Simulation summary

amorphous SiO2 with 4.1 OH per nm², band of the N-C stretch of CH3 bonded to N (mixed with the N-C stretch of CH2 bonded to C and N; one mode per cell) at the reacting site before the step O-H* + (O)2Hf(NEtMe)2* → (O)3Hf(NEtMe)* + HNEtMe (earlier: Hf(NEtMe)4 binds at O-H and loses NEtMe as HNEtMe, then the grafted group loses NEtMe as HNEtMe to another O-H), 1.5 nm² cell | r2SCAN+rVV10 (remark: such values missed their lab check in r2SCAN+rVV10; one small patch, and a learned potential made the glass) | ω_harm: 1151 cm-1